Relaxed structures from a DFT study of SiH2CH3 adsorbed on Si-terminated tetragonal MoSi2(112) precovered with 9.7 CO per nm²

They can include metastable forms and reference structures, such as a clean host or a free molecule. Learned potentials proposed many of the starting structures, and made any amorphous part.

A slab (C13H5Mo24O12Si61), relaxed in rev-vdW-DF2 with the first 48 atoms held:
115
Lattice="12.8556 0 0 -3.222 9.6417 0 0 0 27.5" pbc="T T F"
Si 3.178 3.18 6
Si 9.606 3.18 6
Si -0.039 6.394 6
Si 6.389 6.394 6
Si 3.172 9.608 6
Si 9.6 9.608 6
Si 5.609 2.397 6.673
Si 12.036 2.397 6.673
Si 2.392 5.611 6.673
Si 8.82 5.611 6.673
Si -0.825 8.825 6.673
Si 5.603 8.825 6.673
Mo 1.581 1.583 7.321
Mo 8.009 1.583 7.321
Mo 4.793 4.797 7.321
Mo 11.22 4.797 7.321
Mo 1.576 8.011 7.321
Mo 8.004 8.011 7.321
Si 3.982 0.769 7.968
Si 10.41 0.769 7.968
Si 0.765 3.983 7.968
Si 7.193 3.983 7.968
Si 3.977 7.197 7.968
Si 10.404 7.197 7.968
Si 3.196 3.199 8.641
Si 9.624 3.199 8.641
Si -0.02 6.413 8.641
Si 6.407 6.413 8.641
Si 3.191 9.627 8.641
Si 9.619 9.627 8.641
Mo 5.597 2.385 9.289
Mo 12.024 2.385 9.289
Mo 2.38 5.599 9.289
Mo 8.808 5.599 9.289
Mo -0.836 8.813 9.289
Mo 5.591 8.813 9.289
Si 1.57 1.571 9.937
Si 7.997 1.571 9.937
Si 4.781 4.785 9.937
Si 11.209 4.785 9.937
Si 1.564 7.999 9.937
Si 7.992 7.999 9.937
Si 4 0.787 10.609
Si 10.428 0.787 10.609
Si 0.784 4.001 10.609
Si 7.212 4.001 10.609
Si 3.995 7.215 10.609
Si 10.423 7.215 10.609
Mo 3.208 3.185 11.249
Mo 9.592 3.173 11.316
Mo -0.056 6.431 11.278
Mo 6.404 6.4 11.323
Mo 3.184 9.604 11.316
Mo 9.629 9.64 11.295
Si 8.869 5.531 11.813
Si 12.057 2.384 11.939
Si 2.398 5.547 11.865
Si -0.858 8.824 11.862
Si 5.563 8.839 11.941
Si 5.528 2.366 11.997
Si 8.005 8.209 12.421
Si 1.589 1.756 12.63
Si 4.781 4.821 12.584
Si 11.231 4.797 12.643
Si 1.59 8.001 12.6
Si 8.033 1.599 12.708
Mo 0.734 4.102 13.164
Mo 4.009 0.624 13.314
Mo 10.461 0.818 13.32
Mo 10.379 7.168 13.264
Mo 7.162 3.999 13.416
Mo 4.017 7.236 13.389
Si 6.453 0.073 13.84
Si 9.601 3.242 13.83
Si -0.063 6.432 13.801
Si 7.846 6.372 13.833
Si 12.805 0.004 14.067
C 1.738 0.915 14.349
Si 2.161 5.83 14.43
Si 6.32 8.185 14.461
Si -0.863 8.729 14.521
Si 5.2 2.538 14.561
Si 11.849 2.94 14.637
Si 2.284 3.307 14.94
Si 5.419 5.67 14.908
C 10.23 6.256 15.037
C 3.74 7.944 15.248
C 4.253 0.104 15.26
C 9.976 0.863 15.274
C 4.01 3.614 15.446
C 7.562 4.005 15.39
O 1.886 1.735 15.482
C 6.483 1.485 15.577
C 9.629 8.875 15.863
O 4.528 4.768 16.027
O 10.193 5.716 16.069
C 6.207 7.081 16.135
C 1.667 6.077 16.218
C -1.685 8.588 16.271
O 9.718 0.981 16.403
O 3.621 8.146 16.397
O 1.216 9.523 16.396
O 7.77 4.058 16.53
O 8.703 8.531 16.549
O 7.004 1.323 16.612
Si -0.673 2.831 17.024
H 0.613 3.602 17.133
H -0.366 1.409 17.335
O 1.385 6.171 17.328
O 6.426 7.083 17.295
O -1.334 8.358 17.388
H 9.889 3.136 17.968
C 10.893 3.519 18.191
H 10.864 4.614 18.172
H 11.166 3.19 19.206

A slab (C13H5Mo24O12Si61), relaxed in rev-vdW-DF2 with the first 48 atoms held:
115
Lattice="12.8556 0 0 -3.222 9.6417 0 0 0 27.5" pbc="T T F"
Si 3.178 3.18 6
Si 9.606 3.18 6
Si -0.039 6.394 6
Si 6.389 6.394 6
Si 3.172 9.608 6
Si 9.6 9.608 6
Si 5.609 2.397 6.673
Si 12.036 2.397 6.673
Si 2.392 5.611 6.673
Si 8.82 5.611 6.673
Si -0.825 8.825 6.673
Si 5.603 8.825 6.673
Mo 1.581 1.583 7.321
Mo 8.009 1.583 7.321
Mo 4.793 4.797 7.321
Mo 11.22 4.797 7.321
Mo 1.576 8.011 7.321
Mo 8.004 8.011 7.321
Si 3.982 0.769 7.968
Si 10.41 0.769 7.968
Si 0.765 3.983 7.968
Si 7.193 3.983 7.968
Si 3.977 7.197 7.968
Si 10.404 7.197 7.968
Si 3.196 3.199 8.641
Si 9.624 3.199 8.641
Si -0.02 6.413 8.641
Si 6.407 6.413 8.641
Si 3.191 9.627 8.641
Si 9.619 9.627 8.641
Mo 5.597 2.385 9.289
Mo 12.024 2.385 9.289
Mo 2.38 5.599 9.289
Mo 8.808 5.599 9.289
Mo -0.836 8.813 9.289
Mo 5.591 8.813 9.289
Si 1.57 1.571 9.937
Si 7.997 1.571 9.937
Si 4.781 4.785 9.937
Si 11.209 4.785 9.937
Si 1.564 7.999 9.937
Si 7.992 7.999 9.937
Si 4 0.787 10.609
Si 10.428 0.787 10.609
Si 0.784 4.001 10.609
Si 7.212 4.001 10.609
Si 3.995 7.215 10.609
Si 10.423 7.215 10.609
Mo 6.397 0.001 11.302
Mo 12.816 0.007 11.303
Mo 3.177 3.18 11.321
Mo 9.64 3.174 11.263
Mo -0.024 6.377 11.256
Mo 6.394 6.383 11.258
Si 5.612 2.422 11.912
Si 12.03 2.414 11.894
Si 8.844 5.59 11.93
Si -0.788 8.754 11.914
Si 5.572 8.819 11.87
Si 2.376 5.611 11.985
Si 1.57 1.55 12.538
Si 8.036 1.557 12.559
Si 7.988 8.008 12.576
Si -1.645 4.981 12.662
Si 4.722 4.824 12.813
Si 1.516 7.948 12.816
Mo 7.372 3.924 13.219
Mo 10.319 7.322 13.186
Mo 4.003 0.826 13.31
Mo 10.444 0.827 13.296
Mo 4.058 7.337 13.275
Mo 0.686 3.937 13.384
Si 9.676 3.234 13.714
Si 6.409 0.037 13.843
Si 3.006 3.112 13.816
Si 6.661 6.228 13.798
Si -0.023 0.078 13.856
Si 0.822 6.274 14.372
Si 6.186 8.461 14.384
Si 5.638 2.656 14.461
C 11.239 4.095 14.486
Si -1.039 9.012 14.476
C 4.328 3.983 14.723
Si 12.032 2.355 14.804
C 9.297 7.131 14.879
C 9.628 1.073 15.095
C 3.3 7.659 15.09
C 1.371 3.558 15.224
C 7.716 4.111 15.189
Si -1.359 6.462 15.197
C 3.75 0.944 15.308
Si 5.021 6.294 15.42
C 6.412 1.307 15.56
O 11.098 4.877 15.642
O 4.311 4.833 15.833
O 8.709 7.101 15.9
O 2.767 7.965 16.116
O 9.184 1.256 16.163
O 1.771 3.358 16.313
O 7.87 4.21 16.341
C 1.195 6.134 16.283
C 5.84 7.815 16.282
C -1.103 7.988 16.297
O 3.641 1.09 16.461
O 6.582 1.005 16.69
Si 11.853 2.277 17.223
H 8.385 9.422 17.282
O 1.187 5.969 17.416
O 6.065 8.23 17.373
O -0.983 8.362 17.422
H 10.478 2.763 17.508
H 0.394 0.299 17.767
C 12.18 0.54 17.831
H -0.056 3.257 17.812
H 11.882 0.467 18.889

A slab (C13H5Mo24O12Si61), relaxed in rev-vdW-DF2 with the first 48 atoms held:
115
Lattice="12.8556 0 0 -3.222 9.6417 0 0 0 27.5" pbc="T T F"
Si 3.178 3.18 6
Si 9.606 3.18 6
Si -0.039 6.394 6
Si 6.389 6.394 6
Si 3.172 9.608 6
Si 9.6 9.608 6
Si 5.609 2.397 6.673
Si 12.036 2.397 6.673
Si 2.392 5.611 6.673
Si 8.82 5.611 6.673
Si -0.825 8.825 6.673
Si 5.603 8.825 6.673
Mo 1.581 1.583 7.321
Mo 8.009 1.583 7.321
Mo 4.793 4.797 7.321
Mo 11.22 4.797 7.321
Mo 1.576 8.011 7.321
Mo 8.004 8.011 7.321
Si 3.982 0.769 7.968
Si 10.41 0.769 7.968
Si 0.765 3.983 7.968
Si 7.193 3.983 7.968
Si 3.977 7.197 7.968
Si 10.404 7.197 7.968
Si 3.196 3.199 8.641
Si 9.624 3.199 8.641
Si -0.02 6.413 8.641
Si 6.407 6.413 8.641
Si 3.191 9.627 8.641
Si 9.619 9.627 8.641
Mo 5.597 2.385 9.289
Mo 12.024 2.385 9.289
Mo 2.38 5.599 9.289
Mo 8.808 5.599 9.289
Mo -0.836 8.813 9.289
Mo 5.591 8.813 9.289
Si 1.57 1.571 9.937
Si 7.997 1.571 9.937
Si 4.781 4.785 9.937
Si 11.209 4.785 9.937
Si 1.564 7.999 9.937
Si 7.992 7.999 9.937
Si 4 0.787 10.609
Si 10.428 0.787 10.609
Si 0.784 4.001 10.609
Si 7.212 4.001 10.609
Si 3.995 7.215 10.609
Si 10.423 7.215 10.609
Mo 3.198 3.182 11.244
Mo 9.596 3.177 11.315
Mo -0.064 6.441 11.294
Mo 6.402 6.394 11.312
Mo 3.197 9.603 11.31
Mo 9.613 9.623 11.256
Si 8.873 5.543 11.82
Si -0.855 8.859 11.847
Si 5.555 2.399 11.937
Si 2.388 5.54 11.854
Si 5.552 8.828 11.92
Si -0.786 2.356 11.958
Si 7.993 8.21 12.386
Si 4.764 4.803 12.628
Si 11.236 4.81 12.638
Si 1.564 8.007 12.644
Si 8.021 1.604 12.669
Si 1.558 1.598 12.78
Mo 0.736 4.068 13.151
Mo 4.096 0.707 13.279
Mo 10.415 0.796 13.336
Mo 10.353 7.243 13.336
Mo 7.213 4.027 13.369
Mo 3.987 7.228 13.389
Si 6.443 0.049 13.835
Si 9.597 3.254 13.82
Si -0.084 6.417 13.833
Si 7.767 6.406 13.812
Si 2.143 5.74 14.391
Si 6.216 8.202 14.415
Si -0.938 8.972 14.388
Si 9.256 9.492 14.389
Si 5.396 2.589 14.487
C 1.178 0.822 14.707
Si 2.436 3.011 14.707
Si 11.803 3.014 14.661
Si 5.38 5.734 14.95
C 10.176 6.323 15.083
C 3.571 7.915 15.228
C 4.087 0.665 15.272
C 9.897 0.871 15.269
C 4.089 3.588 15.266
C 7.538 4.04 15.354
C 6.582 1.424 15.49
O 1.591 1.793 15.621
O 4.463 4.736 15.974
O 10.121 5.803 16.127
C 6.143 7.186 16.136
C -0.72 8.199 16.121
C 1.683 5.957 16.203
C 8.989 8.794 16.164
O 4.143 0.56 16.443
O 9.685 0.93 16.414
O 3.354 8.127 16.363
O 7.712 4.078 16.503
O 7.031 1.236 16.561
Si -0.842 2.863 17.057
O -0.796 7.769 17.183
O 9.04 8.327 17.21
H 12.32 1.429 17.325
H 0.401 3.642 17.328
O 1.455 5.958 17.33
O 6.421 7.249 17.29
H 9.654 3.032 17.906
C 10.631 3.45 18.176
H 10.556 4.543 18.189
H 10.878 3.106 19.193

A slab (C13H5Mo24O12Si61), relaxed in rev-vdW-DF2 with the first 48 atoms held:
115
Lattice="12.8556 0 0 -3.222 9.6417 0 0 0 27.5" pbc="T T F"
Si 3.178 3.18 6
Si 9.606 3.18 6
Si -0.039 6.394 6
Si 6.389 6.394 6
Si 3.172 9.608 6
Si 9.6 9.608 6
Si 5.609 2.397 6.673
Si 12.036 2.397 6.673
Si 2.392 5.611 6.673
Si 8.82 5.611 6.673
Si -0.825 8.825 6.673
Si 5.603 8.825 6.673
Mo 1.581 1.583 7.321
Mo 8.009 1.583 7.321
Mo 4.793 4.797 7.321
Mo 11.22 4.797 7.321
Mo 1.576 8.011 7.321
Mo 8.004 8.011 7.321
Si 3.982 0.769 7.968
Si 10.41 0.769 7.968
Si 0.765 3.983 7.968
Si 7.193 3.983 7.968
Si 3.977 7.197 7.968
Si 10.404 7.197 7.968
Si 3.196 3.199 8.641
Si 9.624 3.199 8.641
Si -0.02 6.413 8.641
Si 6.407 6.413 8.641
Si 3.191 9.627 8.641
Si 9.619 9.627 8.641
Mo 5.597 2.385 9.289
Mo 12.024 2.385 9.289
Mo 2.38 5.599 9.289
Mo 8.808 5.599 9.289
Mo -0.836 8.813 9.289
Mo 5.591 8.813 9.289
Si 1.57 1.571 9.937
Si 7.997 1.571 9.937
Si 4.781 4.785 9.937
Si 11.209 4.785 9.937
Si 1.564 7.999 9.937
Si 7.992 7.999 9.937
Si 4 0.787 10.609
Si 10.428 0.787 10.609
Si 0.784 4.001 10.609
Si 7.212 4.001 10.609
Si 3.995 7.215 10.609
Si 10.423 7.215 10.609
Mo 12.833 0 11.252
Mo 3.179 3.19 11.327
Mo 9.613 3.168 11.301
Mo -0.063 6.391 11.299
Mo 6.409 6.406 11.301
Mo 3.176 9.611 11.335
Si 8.893 5.546 11.802
Si 2.35 5.588 11.85
Si 5.594 2.401 11.924
Si 12.039 2.378 11.93
Si -0.857 8.79 11.89
Si 5.558 8.824 11.905
Si 8.013 8.217 12.409
Si 1.552 1.578 12.616
Si 4.82 4.846 12.612
Si 8.032 1.571 12.653
Si -1.609 4.83 12.684
Si 1.461 7.984 12.745
Mo 4.018 0.824 13.318
Mo 7.229 4.03 13.31
Mo 10.324 7.224 13.26
Mo 10.458 0.827 13.361
Mo 0.805 3.936 13.383
Mo 4.025 7.218 13.404
Si 9.531 3.248 13.768
Si 7.823 6.401 13.808
Si 3.159 9.601 13.847
Si 3.195 3.232 13.928
Si -0.018 6.51 14.098
Si 9.481 9.56 14.203
Si 2.195 5.802 14.422
Si 6.246 8.239 14.358
Si -1.08 9.097 14.42
Si 5.601 2.525 14.545
Si 11.594 3.028 14.745
Si 5.528 5.809 14.951
C 10.141 6.34 15.032
C 1.15 3.027 15.11
C 3.964 0.737 15.333
C 10.066 0.742 15.33
C 4.317 3.587 15.334
C 7.515 4.024 15.296
C 3.592 7.821 15.268
C 6.705 1.227 15.418
C -0.394 7.722 15.703
O 4.683 4.741 15.967
C 9.44 9.028 16.047
O 1.393 2.488 16.129
O 10.057 5.855 16.093
C 6.302 7.255 16.096
C 2.075 5.577 16.258
O 3.407 8.022 16.409
O 3.995 0.691 16.497
O 9.948 0.722 16.49
O 7.231 1.052 16.471
O 7.666 4.028 16.45
O -0.374 7.556 16.878
Si 11.567 3.183 17.177
O 6.734 7.353 17.201
O 9.504 8.743 17.157
H -0.385 4.353 17.376
O 1.964 5.401 17.386
H -0.594 1.935 17.603
H 9.249 2.633 17.99
H 9.573 4.389 18.089
C 10.013 3.393 18.191
H 10.351 3.267 19.234

A slab (C12Mo24O12Si60), relaxed in rev-vdW-DF2 with the first 48 atoms held:
108
Lattice="12.8556 0 0 -3.222 9.6417 0 0 0 27.5" pbc="T T F"
Si 3.178 3.18 6
Si 9.606 3.18 6
Si -0.039 6.394 6
Si 6.389 6.394 6
Si 3.172 9.608 6
Si 9.6 9.608 6
Si 5.609 2.397 6.673
Si 12.036 2.397 6.673
Si 2.392 5.611 6.673
Si 8.82 5.611 6.673
Si -0.825 8.825 6.673
Si 5.603 8.825 6.673
Mo 1.581 1.583 7.321
Mo 8.009 1.583 7.321
Mo 4.793 4.797 7.321
Mo 11.22 4.797 7.321
Mo 1.576 8.011 7.321
Mo 8.004 8.011 7.321
Si 3.982 0.769 7.968
Si 10.41 0.769 7.968
Si 0.765 3.983 7.968
Si 7.193 3.983 7.968
Si 3.977 7.197 7.968
Si 10.404 7.197 7.968
Si 3.196 3.199 8.641
Si 9.624 3.199 8.641
Si -0.02 6.413 8.641
Si 6.407 6.413 8.641
Si 3.191 9.627 8.641
Si 9.619 9.627 8.641
Mo 5.597 2.385 9.289
Mo 12.024 2.385 9.289
Mo 2.38 5.599 9.289
Mo 8.808 5.599 9.289
Mo -0.836 8.813 9.289
Mo 5.591 8.813 9.289
Si 1.57 1.571 9.937
Si 7.997 1.571 9.937
Si 4.781 4.785 9.937
Si 11.209 4.785 9.937
Si 1.564 7.999 9.937
Si 7.992 7.999 9.937
Si 4 0.787 10.609
Si 10.428 0.787 10.609
Si 0.784 4.001 10.609
Si 7.212 4.001 10.609
Si 3.995 7.215 10.609
Si 10.423 7.215 10.609
Mo 3.208 3.176 11.25
Mo 9.595 9.613 11.247
Mo 9.605 3.179 11.261
Mo 6.384 6.396 11.256
Mo -0.057 6.453 11.316
Mo 3.199 9.594 11.293
Si 5.591 2.437 11.912
Si 2.426 5.542 11.869
Si 5.582 8.808 11.892
Si -0.858 8.885 11.855
Si 12.043 2.349 12.006
Si 8.821 5.607 11.976
Si 11.221 4.83 12.516
Si 8.057 1.581 12.612
Si 8.017 8.013 12.563
Si 1.544 8.05 12.602
Si 1.507 1.6 12.708
Si 4.651 4.661 12.966
Mo 0.74 4.085 13.087
Mo 7.324 3.948 13.219
Mo 4.106 0.768 13.278
Mo 10.382 0.777 13.274
Mo -2.444 7.347 13.269
Mo 3.893 7.264 13.483
Si 6.425 0.049 13.784
Si 9.743 3.294 13.778
Si 6.649 6.236 13.807
Si -0.208 6.384 13.916
Si 9.289 9.579 14.291
Si 2.001 5.799 14.377
Si -0.921 9.049 14.394
Si 5.595 2.597 14.475
Si 2.527 2.989 14.494
Si 6.13 8.48 14.457
C 1.2 0.908 14.708
C 4.208 3.81 14.874
Si -1.08 4.178 14.884
C 9.659 6.783 15.035
C 10.237 1.32 15.199
C 7.679 4.065 15.193
C 4.099 0.833 15.264
C 3.234 7.843 15.264
C 6.757 1.349 15.382
Si 5.068 6.181 15.508
O 1.6 1.943 15.55
O 4.417 4.703 15.978
O 9.283 6.502 16.1
C -0.62 8.239 16.115
C 1.614 5.663 16.237
O 10.21 1.555 16.344
O 7.811 4.117 16.349
C 5.916 7.729 16.345
O 2.772 8.146 16.307
C 9.11 9.298 16.279
O 4.136 0.856 16.44
O 7.368 1.131 16.375
O -0.746 7.796 17.165
O 1.336 5.444 17.327
O 6.269 8.1 17.419
O 9.307 9.411 17.397
